Computed values

formula & symmetry & system & method & remark & interatomic distance of the most elongated Sc-N neighbor pair at 10.5% applied shear strain [Å] & interatomic distance of the most elongated Sc-N neighbor pair at 14% applied shear strain [Å] & interatomic distance of the most elongated Sc-N neighbor pair at 17.5% applied shear strain [Å] & interatomic distance of the most elongated Sc-N neighbor pair at 21% applied shear strain [Å] & interatomic distance of the most elongated Sc-N neighbor pair at 24.5% applied shear strain [Å] & interatomic distance of the most elongated Sc-N neighbor pair at 28% applied shear strain [Å] \\
\hline
ScN & Fm-3m & in shear on (111) along [11-2], other stresses relaxed & DFT-r2SCAN & past the first instability in r2SCAN & 2.319 & 2.347 & 2.377 & 2.410 & 2.445 & 2.482 \\